Simulation summary

MACE-MPA-0 (machine-learned potential) gives La4Mg4N4S3O [Cm] a Debye temperature ΘD from the average sound velocity of 244.4 K. DFT (PBEsol) predicts that V2TaSi6 [C222] has a Debye temperature ΘD from the average sound velocity of 680.4 K. DFT (PBEsol) predicts that Ga4AgCa [C2/m] has a Debye temperature ΘD from the average sound velocity of 201.3 K. EAM (force field) predicts that CoAl4NiPt4 [Amm2] (remark: doubtful: it relaxed to a cell whose proportions differ from the given one's by over 8%) has a Debye temperature ΘD from the average sound velocity of 305.8 K. MACE-MPA-0 (machine-learned potential) predicts that SnZn3Pb4Se4Te4 [C2/m] has a Debye temperature ΘD from the average sound velocity of 162.8 K. EAM (force field) gives Co3FeTi12 [C2/m] a Debye temperature ΘD from the average sound velocity of 324.0 K. DFT (PBEsol) gives CuSr2 [C2/m] a Debye temperature ΘD from the average sound velocity of 167.2 K. SevenNet-0 (machine-learned potential) predicts that Ni2Co2W3NbGe4 [Pm] has a Debye temperature ΘD from the average sound velocity of 236.4 K. DFT (PBEsol) predicts that SrZn2In [R3m] has a Debye temperature ΘD from the average sound velocity of 245.0 K. DFT (r2SCAN) gives Sr2KCsSTe2 [Cm] a Debye temperature ΘD from the average sound velocity of 132.5 K. EAM (force field) predicts that PtPdCo3Fe2 [Cm] has a Debye temperature ΘD from the average sound velocity of 293.3 K. DFT (PBEsol) predicts that MgCd3S4 [P-43m] has a Debye temperature ΘD from the average sound velocity of 237.0 K. MACE-MPA-0 (machine-learned potential) predicts that Al2Ni5CoNb4 [Amm2] has a Debye temperature ΘD from the average sound velocity of 426.7 K. DFT (PBEsol) predicts that Pb2MgS2Se [P3m1] has a Debye temperature ΘD from the average sound velocity of 247.2 K. DFT (r2SCAN) predicts that GaAl2PSb2 [Imm2] has a Debye temperature ΘD from the average sound velocity of 334.8 K. DFT (PBEsol) predicts that Rb2FrBr3 [P-3m1] has a Debye temperature ΘD from the average sound velocity of 117.7 K. DFT (r2SCAN) gives WTi2ZrC4 [C2/m] a Debye temperature ΘD from the average sound velocity of 747.5 K. MACE-MPA-0 (machine-learned potential) gives In2La2TlRb3O8 [C2/m] a Debye temperature ΘD from the average sound velocity of 280.0 K. DFT (PBEsol) gives HgAg2SiSe3Te [Cm] a Debye temperature ΘD from the average sound velocity of 169.9 K. DFT (PBEsol) predicts that AgAu2SrGe [Imm2] has a Debye temperature ΘD from the average sound velocity of 151.4 K. hybrid DFT (HSE06) predicts that Ag5Pt3 [Cmmm] has a Debye temperature ΘD from the average sound velocity of 216.3 K. DFT (PBEsol) gives MgTl2SiTe4 [I-42m] a Debye temperature ΘD from the average sound velocity of 146.5 K. MACE-MPA-0 (machine-learned potential) predicts that Cu3Co3Pt2 [C222] has a Debye temperature ΘD from the average sound velocity of 344.7 K. DFT (PBEsol) predicts that TaZrHf2Si2 [Fmm2] has a Debye temperature ΘD from the average sound velocity of 410.2 K. PET-OMAD-S (machine-learned potential) predicts that GaIn4P3As2 [Imm2] has a Debye temperature ΘD from the average sound velocity of 272.7 K. SevenNet-l3i5 (machine-learned potential) predicts that Ni3PdTi3P4 [Pm] has a Debye temperature ΘD from the average sound velocity of 452.3 K. MACE-MPA-0 (machine-learned potential) predicts that CaPbSn2S4 [Imma] has a Debye temperature ΘD from the average sound velocity of 254.5 K. DFT (PBEsol) gives CaYZn4 [Immm] a Debye temperature ΘD from the average sound velocity of 313.6 K. PET-MAD-S 1.6 (machine-learned potential) gives CdPb2SnS4 [P4/mmm] a Debye temperature ΘD from the average sound velocity of 238.9 K. DFT (PBEsol) gives CuLaO3 [Ama2] a Debye temperature ΘD from the average sound velocity of 415.6 K. DFT (PBEsol) gives ZnIrCrTi [F-43m] a Debye temperature ΘD from the average sound velocity of 406.5 K. DFT (r2SCAN) predicts that Au2Ag2K4Se3S [Imm2] has a Debye temperature ΘD from the average sound velocity of 199.5 K.